Formula & Space group & System & Theory & Remark & Result \\
\hline
tellurantimony (antimony tritelluride) & - & substitutional B on the Te site, on the 6c site with 3 Sb neighbours at a mean 3.00 Å & r²SCAN+rVV10 & this charge state isn't settled & m_loc(B), q = -2, PAW-sphere projection 0.24 μ_B \\
α-gallia & R-3c & substitutional B on the Ga site & r²SCAN & this charge state isn't settled & m_loc(B), q = +3, PAW-sphere projection -0.01 μ_B \\
tetragonal hafnium dioxide & - & substitutional B on the Hf site & r²SCAN & this charge state isn't settled & m_loc(B), q = +2, PAW-sphere projection -0.01 μ_B \\
rutile germanium oxide & - & substitutional B on the Ge site & r²SCAN & this charge state isn't settled & m_loc(B), q = +2, PAW-sphere projection -0.01 μ_B \\
tungstic oxide & P21/c & substitutional B on the W site & r²SCAN & this charge state isn't settled & m_loc(B), q = +2, PAW-sphere projection 0.00 μ_B \\
Al3YN4 & Cm & substitutional B on the Al site, an ordered alloy, on the 2a site with 4 N neighbours at a mean 1.92 Å & r²SCAN & this charge state isn't settled & m_loc(B), q = +3, PAW-sphere projection -0.02 μ_B \\